DFT results

Task: estimate the PBEsol result for InTaO4 (space group Cmc21).
Answer: ΔHf -2.31 eV per atom

Q: What does PET-OMat-S+D3(BJ) (machine-learned potential) give for Cd5Hg2S6Se (space group R3m) (remark: without LO-TO splitting)?
A: The highest-frequency Γ mode without LO–TO splitting is 292 cm^-1.

Q: What does HSEsol give for BaCaCuZn4Ge3 (space group P-4m2)?
A: The density of states within about 0.4 eV of the Fermi energy is 0.263 states/eV per atom.

Experimentally, unstrained FeGe (hexagonal, P6/mmm) has an ordered moment of 1.67 μB (for Fe, 4.2 K).
Q: What does PBEsol give for hexagonal FeGe (space group P6/mmm) (+3% uniaxial strain along [0001])?
A: The density of states within about 0.2 eV of the Fermi energy is 0.743 states/eV per atom, the spin polarization P close to the Fermi level is -53.05 %, the largest single-site spin moment (m_max) is 1.407 μB, the total energy per atom referenced to zero strain is 9.575 meV/atom and the uniaxial stress σ (positive in tension) is 7.295 GPa.

Task: estimate the mBJ result for Cu2TeI6 (space group R-3).
Answer: calculated energy band gap 1.32 eV

Task: estimate the r²SCAN result for Sc2O2Se (space group P-3m1).
Answer: reciprocal of the direction-averaged inverse hole effective mass 0.482 m₀

Task: estimate the PET-OMat-S (machine-learned potential) result for Nb2TiN3 (space group Immm) ((100)-plane biaxial strain: -3%).
Answer: total energy per atom referenced to zero strain 30.05 meV/atom and average in-plane stress (tensile positive) -15.52 GPa

Q: What does PET-OMat-S (machine-learned potential) give for CoPtNi2Si4 (space group Pm)?
A: The ΔHf is -0.54 eV per atom.

Q: What does r²SCAN give for Au9AgIn2 (space group P4/mmm)?
A: The density of states within about 0.4 eV of the Fermi energy is 0.305 states/eV per atom.

Task: estimate the PBEsol result for TlPbBr3 (space group R-3c).
Answer: reciprocal of the direction-averaged inverse hole effective mass 0.294 m₀ and ΔE (vs. Pnma phase) 51.95 meV/atom

Task: estimate the MACE-MPA-0 (machine-learned potential) result for Ba2TlPCl2 (space group P-6m2) (under uniaxial strain of -0.75% in the [1-100] direction).
Answer: mean atomic volume 36.0 Å³ per atom

Q: What does r²SCAN give for Be2IrZnO6 (space group R-3)?
A: The mean atomic volume is 9.5 Å³ per atom.

Q: What does TM give for SrMnSO6 (space group P312)?
A: The ΔHf is -1.86 eV per atom.

Task: estimate the HSE06 result for Pb4GeS5 (space group I4) ((001)-plane biaxial strain: -2.4%).
Answer: onset of the high-absorption region (α ≥ 10/μm) 1.783 eV, 589 nm reflectivity 42.50 %, index of refraction n for 589 nm light 4.577, 589 nm extinction coefficient 0.860, index of refraction n for 193 nm light 1.079 and 193 nm extinction coefficient 1.967

Q: What does PET-MAD-S 1.6 (machine-learned potential) give for SrLuF5 (space group C2/c)?
A: The frequency of the lowest Γ-point optical mode (negative values denote imaginary frequencies) is 47.94 cm^-1.

Q: What does PBEsol give for Fe3Ga2Si4 (space group Cmcm) (remark: without LO-TO splitting)?
A: The highest-frequency Γ mode without LO–TO splitting is 466 cm^-1.